Formula & Space group & System & Theory & Result \\
\hline
MgInGa4S8 & F-43m & -1% uniaxial strain parallel to [111] & PBEsol & electronic density of states near the Fermi level (within about 0.4 eV) 0.180 states/eV per atom; energy relative to the unstrained structure 0.541 meV/atom; stress along the uniaxial loading direction (positive for tension) -0.885 GPa \\
CaMgRh2O2 & Fmmm & - & r2SCAN & electronic density of states near the Fermi level (within about 0.4 eV) 0.581 states/eV per atom \\
Ta2NbCN2 & Imm2 & - & PBEsol & electronic density of states near the Fermi level (within about 0.4 eV) 0.249 states/eV per atom; Voigt–Reuss–Hill shear modulus 171.8 GPa; polycrystalline Young's modulus (Hill) 433.6 GPa; Poisson's ratio ν_H in the Hill approximation 0.262; isotropic aggregate V_P 6.681 km s⁻¹; v_t (polycrystal) 3.794 km s⁻¹ \\
CaZn2GaAl & C2 & - & r2SCAN & electronic density of states near the Fermi level (within about 0.4 eV) 0.325 states/eV per atom \\